First-principles data

* substitutional defect Si_S in an unsupported 1T-SnS$_2$ sheet one monolayer thick: r2SCAN+rVV10 + SOC (remark: such values missed their lab check) ε(-1/-2) − E$_v$ 2.48 eV, E$_c$ − ε(-1/-2) -0.53 eV, absolute (-1/-2) transition level (vacuum level = 0) -4.63 eV
* bare Cu(111), reaction RuO4 → RuO3* + O* at a full inhibitor layer of methanesulfonic acid (bound by MeSO3H → CH3SO3* + ½ H2; 5.4 per nm²), less one molecule per cell,, 1.48 nm² cell: optB88-vdW//r2SCAN+rVV10 (remark: not checked against measurements; the inhibitors move aside, over an unknown barrier; the reference layer relaxed to a lower form) apparent barrier (transition state vs. separated reactants) -0.15 eV, activation energy from the adsorbed state 1.29 eV, E$_{TS}$(inhibited) − E$_{TS}$(uninhibited), each at its best site 1.75 eV, E(adsorbed products) − E(separated reactants) -0.43 eV
* amorphous Ga2O3, O atom (neighbours Ga at 1.83 Å (which has 4 O), Ga at 1.92 Å (5 O), Ga at 1.99 Å (3 O); 3.23 Å from the defect) at an O vacancy (charge 0; the missing O was bonded to 3 Ga; nearest metals Ga at 1.6 Å, Ga at 1.6 Å, Ga at 3.0 Å, Ga at 3.1 Å and Ga at 3.8 Å): r2SCAN meta-GGA (remark: not checked against measurements; a learned potential made the glass; with the core hole its sign may differ) initial-state chemical shift of the O 1s binding energy from its mean in the defect-free film 0.44 eV, initial-state contribution to the O 1s binding energy shift, referenced to the same atom with no defect present -0.39 eV
* AlCl3 adsorbed on bare 4H-SiC(11-20), coverage 0.93 per nm², intact: RPA@PBEsol//r2SCAN+rVV10 (remark: not checked against measurements; counts from the monomer, though the vapour can be largely dimers) adsorption energy (negative if bound) -3.33 eV
* gaseous S2F2, name: disulfur difluoride: ωB97X-D3(BJ) mode 1 harmonic frequency (6 modes sorted low to high) 188 cm-1, mode 2 harmonic frequency (6 modes sorted low to high) 301 cm-1, mode 3 harmonic frequency (6 modes sorted low to high) 335 cm-1, mode 4 harmonic frequency (6 modes sorted low to high) 635 cm-1, mode 5 harmonic frequency (6 modes sorted low to high) 730 cm-1, mode 6 harmonic frequency (6 modes sorted low to high) 768 cm-1
* gaseous SnBrI3, name: bromotriiodotin: ωB97M-V//ωB97X-D3(BJ) (remark: not checked against measurements; probably a little low, as the bonds to iodine come out too short) E(neutral) − E(anion) with both at the neutral equilibrium geometry 1.72 eV, anion vertical electron detachment energy (VEDE) 3.14 eV
* HCl adsorbed on bare Al(111), coverage 0.91 per nm², reacted: split into Cl (on Al) and H (on Al), 1 Cl-H bond opened: vdW-DF2 (remark: the same calculation in r2SCAN+rVV10 missed its lab check; other products may be lower) reactive adsorption energy E$_{ads}$ vs. gas-phase adsorbate (more negative = stronger binding) -1.46 eV
* amorphous InGaZnO$_4$ (a-InGaZnO$_4$), O atom (bonded to 2 In and 1 Zn; 3.36 Å from the defect) at an O vacancy (charge +2; the missing O was bonded to 2 In and 1 Ga; nearest metals Ga at 2.4 Å, In at 2.5 Å, In at 2.5 Å, Ga at 3.0 Å and Zn at 3.1 Å): r2SCAN meta-GGA (remark: not checked against measurements; a learned potential made the glass; without the cell's charged background, about 0.2 eV higher per unit of positive charge; with the core hole its sign may differ) initial-state chemical shift of the O 1s binding energy from its mean in the defect-free film -0.09 eV, initial-state contribution to the O 1s binding energy shift, referenced to the same atom with no defect present 0.26 eV
* Si(100)-(2×1), with one NH2 and one H on each dimer, and every NH2 on the same side of the row, etch step (*Si)2(*SiH)Si(NH2) + HF(g) + H2O(g) → (*Si)2(*SiH)SiF + H2O(g) + NH3(g) (HF replacing NH2, with H2O as the proton's relay), 1.18 nm² cell: r2SCAN+rVV10 (remark: this method missed its lab check on barriers) activation barrier relative to the adsorbed reactants 0.53 eV, E(TS) − E(separated reactants) -0.91 eV, reverse activation energy relative to the adsorbed products 0.69 eV, overall reaction barrier, taken as the greatest climb from any state to a later one on the energy profile including desorption 0.76 eV
* F-terminated m-HfO$_2$($\bar{1}$11) (18.3 F nm⁻²), ligand transfer F* + AlH(CH3)2 → H* + AlF(CH3)2, which hands H to a top Hf atom (originally bonded to 5 F and 3 O), 1.31 nm² cell: ωB97M-V//r2SCAN+rVV10 (remark: r2SCAN+rVV10 missed its lab check on barriers; a lower path may exist; other bonds change too; the starting site has a lower form; the surface is metastable, as it has a lower form) activation barrier relative to the adsorbed state 1.07 eV, energy of the transition state relative to the isolated reactants -0.68 eV, reverse activation energy from the adsorbed products 1.76 eV, effective barrier including desorption, defined as the largest rise from any state to a later state 2.46 eV
* bare Ir(111), intact adsorbed OH, coverage 0.98 per nm²: r2SCAN on r2SCAN+rVV10 geometries work function after adsorption 5.37 eV
* Si dangling bond back-bonded to three C atoms near the SiO$_2$/4H-SiC(11$\bar{2}$0) interface, 0.8 Å into the 4H-SiC from interface 2: r2SCAN meta-GGA (remark: one site in one model; shallow levels aren't counted) trap charge state in equilibrium with E$_F$ at E$_v$ of 4H-SiC 1 e, q at E$_F$ = E$_{CBM}$ (4H-SiC) -1 e
* NH2NH adsorbed on Mo(110): rev-vdW-DF2 d$_{min}$(N–Mo), adsorbate N to surface Mo 2.16 Å, r(N–H) within the adsorbate 1.03 Å, r(N–N) within the adsorbate 1.46 Å
* amorphous In-Ga-Zn oxide (In:Ga:Zn = 2:1:1), O atom (bonded to 2 In at 1.99 Å), defect-free, quenched sample 5: HSE06 on r2SCAN geometries (remark: such values missed their lab check; a learned potential made the glass) ¹⁷O QCC (C_Q) 6.08 MHz
* zinc(II) oxide, substitutional Si impurity at the Zn site, charge +2, no free-carrier scattering, 1e20 defects/cm³: r2SCAN + T-matrix and Boltzmann transport (remark: this method missed its lab check on dopants that give free carriers; the defect's scattering is probably a little low) mean inverse phonon lifetime at 1.5 THz from defect-induced force-constant changes alone 1.7 ns⁻¹, mean inverse phonon lifetime at 2 THz from defect-induced force-constant changes alone 5.7 ns⁻¹, mean inverse phonon lifetime at 3 THz from defect-induced force-constant changes alone 64 ns⁻¹, mean inverse phonon lifetime at 4 THz from defect-induced force-constant changes alone 74 ns⁻¹
* α-cristobalite SiO2(101) with 4.9 single silanols per nm², Ru atom (in C7H11Ru; bonded to 5 C, and to 2 O of the surface) of the adsorbed product of the step O-H* + Ru(EtCp)(dmpd) → O-Ru(dmpd)* + EtCpH (dmpd = 2,4-dimethylpentadienyl), coverage 0.61 per nm²: r2SCAN ΔSCF on r2SCAN+rVV10 geometries (remark: not checked against measurements; the product may have lower forms; less sure for a transition metal in a compound) core-level Ru 3d5/2 binding-energy shift (relative to Ru bonded to 10 C in gaseous Ru(EtCp)(dmpd)) 0.93 eV, initial-state part of the Ru 3d5/2 shift (relative to Ru bonded to 10 C in gaseous Ru(EtCp)(dmpd)) 1.10 eV, final-state (screening) part of the Ru 3d5/2 shift (relative to Ru bonded to 10 C in gaseous Ru(EtCp)(dmpd)) -0.17 eV
* N2 adsorbed on Si-terminated ZrSi2(021) (axes c < a < b): r2SCAN+rVV10//rev-vdW-DF2 (remark: the same calculation in rev-vdW-DF2 missed its lab check) adsorption energy E$_{ads}$ (negative = bound) -0.35 eV, E$_f$ (vs. NH$_3$(g), H$_2$(g)) 1.64 eV
* amorphous multicomponent oxide with In, Ga and Zn cations in a mole ratio of 5:1:6, O atom (neighbours Zn at 1.90 Å (which has 4 O), In at 2.10 Å (6 O), In at 2.16 Å (6 O)), defect-free, quenched sample 2, 1 eV broadening, energy scale calibrated to ZnO's measured peak: r2SCAN with half a core hole (remark: not checked against measurements; a learned potential made the glass) cross section at the 1st of 2 maxima in the O K-edge NEXAFS spectrum 1.19 Mb, oxygen K-edge photoabsorption cross section at peak 2 of 2 1.00 Mb
* gas-phase dissociative electron attachment e⁻ + ZnMe(OtBu) → Zn(OtBu) + CH3⁻: B2GP-PLYP-D3(BJ)//ωB97X-D3(BJ) (remark: not checked against measurements) E$_{th}$ (thermochemical, 0 K) 3.20 eV
* amorphous multicomponent oxide with In, Ga and Zn cations in a mole ratio of 2:2:1, O atom (bonded to 2 In and 1 Ga; 3.05 Å from the defect) at interstitial H (charge -1; as H on metal; nearest metals In at 1.9 Å, In at 2.0 Å, Ga at 2.6 Å, Ga at 3.1 Å and In at 3.1 Å): HSE06 on r2SCAN geometries (remark: such values missed their lab check; a learned potential made the glass; usually not the lowest form at this charge) ¹⁷O QCC (C_Q) 5.77 MHz
* SrTiO$_3$ (perovskite, 4 f.u. cell, 3 Ba in place of Sr), lowest arrangement found, (001) film clamped to the lattice of SrMoO3, space group Pm, pseudocubic axes a ≤ b, single domain at 0 K and fixed strain: r2SCAN+rVV10 with PBEsol's Born charges and ε∞ (remark: this method missed its lab check; for one orientation of the dopants; the cell is polar, so this may be a frozen ferroelectric's response; omits the quantum motion that keeps real SrTiO3 non-polar) out-of-plane dielectric constant between fields of ±1 MV/cm 50.1, through-thickness polarization induced by a 1 MV/cm field (polarity with the weaker response) 3.70 μC cm⁻², energy-storage density W at 1 MV/cm normal to the film in the stiffer sense 1.77 J/cm³
* bare C54-phase TiSi$_2$(001), reaction Ru(chd)(CO)3 → Ru(chd)(CO)2* + CO* (with further changes of bonds; Ru(chd)(CO)3 = tricarbonyl(1,3-cyclohexadiene)ruthenium), 1.57 nm² cell: optB88-vdW//r2SCAN+rVV10 (remark: r2SCAN+rVV10 missed its lab check on barriers; other bonds change too; the slab has a lower form) apparent barrier (transition state vs. separated reactants) -2.18 eV
* dissociation of [Rh(OH)$_2$(H$_2$O)$_4$]⁺ into [Rh(OH)$_3$(H$_2$O)$_3$] and H⁺ in aqueous solution: PBE0-D3(BJ)/SMD//B3LYP-D4 with 12 explicit outer waters (remark: the same calculation in ωB97M-V/SMD missed its lab check; the method's mean absolute error on like measurements is 2.2 log units) −log₁₀ K$_a$ (T = 25 °C) 4.1
* amorphous HfO2 on amorphous SiO2 (model 2), O atom (bonded to 1 Si at 1.61 Å and 1 Hf at 1.95 Å with an angle of 145°; 0.7 Å into the amorphous HfO2 from the interface) in a stack: HSE06 hybrid DFT (remark: one small model of the interface) q$_{IAO}$(O) in the ground state -0.83 e